With DD-PBE0 on HSE06 geometries, we obtain for a Cr-for-Al substitution in w-AlN (charge +1, spin 1, about C3v symmetry, nucleus: Al with 4 N at 1.87 to 1.94 Å, 3.07 Å from the atom with the most spin, mean of 3 alike) an e²qQ/h of ²⁷Al of 6.37 MHz and a N↑ − N↓ in the atom's Voronoi cell of 0.005 electrons.
Calculations on a C-for-O substitution neighboring a Ga-for-Al substitution in sapphire (Al2O3) (charge 0, spin 1, about C1 symmetry, nucleus: Al with 5 O at 1.82 to 2.05 Å and 1 C at 2.13 Å, 2.13 Å from the atom with the most spin) with HSE06 hybrid DFT yield an e²qQ/h of ²⁷Al of 3.38 MHz, an EFG asymmetry parameter η of 0.82, a N↑ − N↓ in the atom's Voronoi cell of 0.066 electrons, a s-projected spin magnetization within the atom's PAW sphere of 0.008 electrons, a p-projected spin magnetization within the atom's PAW sphere of 0.021 electrons and a d-orbital spin population in the atom's PAW sphere of 0.015 electrons.